formula	case	method	remark	result
reaction Ru(acac)(CO)* → Ru(acac)* + CO* on Ru(10-11)	acac: acetylacetonate	rev-vdW-DF2	this method missed its lab check	activation energy from the adsorbed reactant 0.50 eV
the reaction C2H2* → 2 CH* on Si-terminated C49-TiSi2(021) (axes a < c < b)	-	RPBE//rev-vdW-DF2	-	activation energy from the adsorbed reactant 0.77 eV; Ea,app (from the gas-phase reactant) -0.99 eV
hydrogen atom transfer from adsorbed 1,3-cyclohexadiene to the Ir(111) surface to leave the adsorbed CH₂CHCHCHCHCH ring	chd: 1,3-cyclohexadiene	rev-vdW-DF2	this method missed its lab check	activation energy from the adsorbed reactant 0.44 eV; Ea,app (from the gas-phase reactant) -2.09 eV
scission of surface-bound Mo(CH₃)Cl into surface-bound MoCl and CH₃ on Mo(110)	-	RPBE//rev-vdW-DF2	-	activation energy from the adsorbed reactant 1.01 eV
BH₂Cl(ads) → BH₂(ads) + Cl(ads) on the Rh(211) surface	-	r²SCAN+rVV10//rev-vdW-DF2	the same calculation in rev-vdW-DF2 missed its lab check; the slab's lower magnetic state isn't used	activation energy from the adsorbed reactant 0.26 eV; Ea,app (from the gas-phase reactant) -2.66 eV
splitting of an adsorbed CCCC molecule into 2 C2 adspecies on Ni/Si-terminated NiSi(111)	-	r²SCAN+rVV10//rev-vdW-DF2	the same calculation in rev-vdW-DF2 missed its lab check; the saddle has no imaginary mode on a rigid slab	activation energy from the adsorbed reactant 1.58 eV
dissociation of adsorbed AlH₂Br into adsorbed AlHBr and an adsorbed H atom on Al-terminated γ-TiAl(110)	-	rev-vdW-DF2	this method missed its lab check; a bond is so stretched that an adsorbate may be little more than its pieces	activation energy from the adsorbed reactant 0.15 eV
Mo(NH₃)F* dissociation to Mo(NH₂)F* and H* on the Mo/N termination of β-Mo₂N(001)	-	RPBE//rev-vdW-DF2	-	activation energy from the adsorbed reactant 0.80 eV
reaction Ta((CH3)3CN)(NH)* → Ta((CH3)3CNH)N* on N-terminated ε-TaN(10-11)	-	optB88-vdW//rev-vdW-DF2	the same calculation in rev-vdW-DF2 missed its lab check	activation energy from the adsorbed reactant 2.07 eV
dissociation of MoO₂* into MoO* and O* on the Si-terminated (112) surface of tetragonal MoSi₂ precovered with 12.1 O atoms/nm²	1.24 nm² cell	optB88-vdW//rev-vdW-DF2	the same calculation in rev-vdW-DF2 missed its lab check on clean surfaces' barriers; the surface itself rearranges; the layer rearranges into a higher form than its reference, and a lower one may exist; the layer has a lower arrangement that the search missed; may include a further rebuilding of the surface	activation energy from the adsorbed reactant 1.20 eV